Computed values

Task: estimate the r²SCAN result for lithium-doped Cu₂O with a dopant concentration of 10^17 cm⁻³, grown at 600 °C and anion share 0.65.
Answer: acceptor level 0.145 eV